| Compound | Space group | Case | Method | Result |
|---|---|---|---|---|
| CsBaHgBi | F-43m | on the lattice of RbBaHgBi | HSE06 hybrid DFT | calculated min. direct gap 1.361 eV; hole effective mass (harmonic mean over directions) 0.326 m₀ |
| Ti2VCN2 | I4mm | at 8 GPa | PET-OMat-S (machine-learned potential) | mean atomic volume 9.3 Å³ per atom |
| BaAlBO3F2 | P63/m | at 8 GPa | r2SCAN meta-GGA | average electron effective mass 0.96 m₀ |
| C20H8Se2 | P2_1/c | - | r2SCAN+D3(BJ) | hole effective mass (harmonic mean over directions) 3.636 m₀ |